DFT results

ordered PbHf₀.₅Ti₀.₅O₃ (P4/mmm) | r2SCAN+rVV10 | volume per atom: 13.0 Å³/atom
ordered CdPbS₁.₅Se₀.₅ (P3m1) | MACE-MPA-0 (machine-learned potential) (remark: without LO-TO splitting) | top zone-centre optical mode: 272 1/cm
CaYVO4 (Cmcm) | r²SCAN | total magnetic moment per atom: 0.00 Bohr magnetons per atom
Y2O2Se (P-3m1) | HSE06@PBE | calculated bandgap: 3.20 eV
aluminum chloride, isolated sheet | PBE (remark: without LO-TO splitting) | top zone-centre optical mode: 474 1/cm
ordered HfSn₀.₂₅Ge₀.₂₅Si₀.₅O₄ (P4̄m2) | PET-OMat-S+D3(BJ) (machine-learned potential) | volume per atom: 11.6 Å³/atom
HfGePbO6 (P2) | PBE (remark: doubtful) | reciprocal of the direction-averaged inverse hole effective mass: 4.125 m_e
LuAlTa₂O₈ (P2) | SevenNet-l3i5 (machine-learned potential) | lowest Γ-point phonon frequency excluding acoustic modes (imaginary reported as negative): 94.26 1/cm